L12 Pt3Sn, (111) surface, 11.6 Å film by HSE06 => mean density of states in a window of roughly ±0.2 eV centred on EF 0.537 states/eV per atom
Pd4Ag (R-3m) by HSE03 => mean density of states in a window of roughly ±0.4 eV centred on EF 1.095 states/eV per atom
ZrTiMo2C4 (C2/m) by BEEF-vdW => mean density of states in a window of roughly ±0.2 eV centred on EF 0.339 states/eV per atom
tetragonal SrMoO4, iridium substituting for strontium (Ir(Sr)), 1 in 4 by HSE06 => calculated widest band gap in the vicinity of the Fermi level 2.219 eV, calculated energy gap between occupied and unoccupied states 2.219 eV, net spin magnetisation per cell 1 μB, max. atomic spin moment ms 0.614 μB
LuYO4, (010) surface slab, about 7 Å thick (on the ordered crystal's own axes), with La for the outermost Lu by rev-vdW-DF2 => E_vac − E_CBM 1.51 eV
orthorhombic VCr (Cmmm, No. 65), (010) surface, 6.2 Å film by mBEEF => mean density of states in a window of roughly ±0.2 eV centred on EF 1.162 states/eV per atom
layered perovskite Sr2RuO4 (I4/mmm), Sc substituting for Ru, 1 in 5 by PBEsol+DMFT => largest long-lived d-shell local moment in the paramagnetic state 1.267 μB, maximum short-time (τ = 0) d-shell moment 1.934 μB
hexagonal Mg7Y3Ru (P63/mmc, No. 194), lanthanum substituting for yttrium (La(Y)), 1 in 12 by r2SCAN => a-axis lattice constant 10.24 Å, c 6.064 Å, avg. dopant–NN distance (2 neighbors) 2.719 Å, lattice volume change on a per-atom basis 0.742 %